Computed values

TiCoCu2 (P4mm), at 4.5 GPa
functional: DFT (PBE)
calculated band gap E<sub>g</sub>: 0.00 eV

tantalum monocarbide (P-6m2, #187), in the unit cell of TaN
functional: r²SCAN+rVV10
density of states within about 0.2 eV of the Fermi energy: 0.724 states/eV per atom
mean carrier speed at the Fermi energy: 4.158 10⁵ m/s

CdCl2 (P42/nmc)
functional: DFT-LDA
remark: doubtful: it relaxed to a cell whose proportions differ from the given one's by over 8%
elastic stiffness c11: 67.28 GPa
elastic stiffness c12: 87.97 GPa
elastic stiffness c13: 41.95 GPa
elastic stiffness c33: 59.72 GPa
elastic stiffness c44: -15.64 GPa

fcc indium metal
functional: RPBE
density of states within about 0.2 eV of the Fermi energy: 0.495 states/eV per atom
elastic stiffness c11: 27.21 GPa
elastic stiffness c12: 27.66 GPa
elastic stiffness c44: 5.20 GPa

CdZn3Te4 (Cm), -2.25% biaxial strain in the (001) plane, other dimensions held
functional: GLLB-SC
conduction-band effective mass: 0.11 m_e

Hf2Ta3WC6 (C2), +2% uniaxial strain along [100], other dimensions held
functional: DFT (PBE)
mean NN distance: 2.240 Å
shortest C nearest-neighbour distance: 2.223 Å
longest C bond length in the first coordination shell: 2.302 Å

Cu<sub>6</sub>ZnGe (P-6m2, #187), biaxially strained by +1.6% in the (0001) plane, cell otherwise fixed
functional: PET-OMAD-S (machine-learned potential)
E<sub>strained</sub> − E<sub>unstrained</sub>: 5.651 meV/atom
average of the two in-plane principal stresses (tension taken as positive): 4.548 GPa

diarsenic trisulfide (P-1, #2), -1.5% axial strain in the [100] direction
functional: DFT-LDA
hole effective mass m<sub>h</sub>* harmonically averaged over directions: 1.241 m_e

BaZrPt<sub>4</sub> (F-43m, #216)
functional: DFT (PBE)
remark: doubtful
density of states within about 0.2 eV of the Fermi energy: 0.426 states/eV per atom

VCuCl<sub>2</sub>F (C2/m, #12), at 1.5 GPa
functional: HSE06 hybrid DFT
largest single-site spin moment (m<sub>max</sub>): 2.637 μ_B

ZrSSe (P3m1), -1.2% uniaxial strain along [11-20]
functional: PBE+D3(BJ)
lowest zone-centre optic mode frequency (negative when imaginary): 114.0 1/cm

NbMoN2Br2 (P-6m2)
functional: DFT (PBEsol)
unit-cell edge length a: 3.131 Å
c: 10.87 Å
calculated density: 6.776 g/cm^3
mean NN distance: 2.359 Å

Al<sub>3</sub>P<sub>2</sub>As (Pmm2, #25), +3.6% shear, axes [001] and [100]
functional: HSE06@PBE
calculated direct gap E<sub>g</sub>,dir: 2.045 eV

L10 NiCu (P4/mmm), +1% uniaxial strain along [110]
functional: DFT (PBEsol)
atomic volume: 10.8 Å3/atom

Cd<sub>4</sub>S<sub>3</sub>Se (Pmm2, #25), (001) in-plane biaxial strain of +1.6%
functional: DFT (PBE)
remark: without LO-TO splitting
maximum zone-center phonon frequency (no LO-TO splitting): 268 1/cm

InAl<sub>3</sub>O<sub>6</sub> (R-3, #148), R3 site ordering, fraction of unlike pairs = 12%
functional: MACE-MPA-0 (machine-learned potential)
bulk elastic modulus: 208 GPa

Mg<sub>5</sub>Hg<sub>3</sub>S<sub>4</sub>Se<sub>4</sub> (R3m, #160), (0001) in-plane biaxial strain of +1.5%
functional: WC
calculated direct gap E<sub>g</sub>,dir: 0.204 eV

wurtzite aluminium antimonide (P6<sub>3</sub>mc, #186)
functional: DFT (PBE)
hole effective mass m<sub>h</sub>* harmonically averaged over directions: 0.198 m_e
G<sub>Hill</sub>: 28.48 GPa
Young's modulus (Voigt–Reuss–Hill average): 71.69 GPa
elastic stiffness c11: 91.44 GPa
elastic stiffness c12: 32.82 GPa
experiment: AlSb (F-43m): hole mass 0.4 m_e (mean value); AlSb (zincblende, F-43m): shear modulus 31.1 GPa (isotropic polycrystal average), Young's modulus 79.4 GPa (isotropic polycrystal average)

GaAlP2 (P3m1), +1% uniaxial strain along [1-100]
functional: DFT (PBEsol)
mean ε<sub>trans</sub>: -0.238 %

MgGeN2 (P3m1)
functional: r2SCAN meta-GGA
lowest zone-centre optic mode frequency (negative when imaginary): 165.8 1/cm

Ca<sub>4</sub>PNbS<sub>8</sub> (C2/m, #12)
functional: SevenNet-l3i5 (machine-learned potential)
atomic volume: 22.6 Å3/atom

CoFe (P-6m2, #187), (0001) in-plane biaxial strain of -1%
functional: DFT (PBE)
remark: without LO-TO splitting
maximum zone-center phonon frequency (no LO-TO splitting): 303 1/cm

SnGeSi<sub>2</sub>O<sub>8</sub> (Imm2, #44)
functional: DFT (PBEsol)
unit-cell edge length a: 6.164 Å
b lattice parameter: 6.316 Å
c: 5.748 Å
calculated density: 5.573 g/cm^3
mean NN distance: 1.805 Å
shortest O nearest-neighbour distance: 1.753 Å

Si3Ge2Sn (P3m1)
functional: DFT-LDA
atomic volume: 22.3 Å3/atom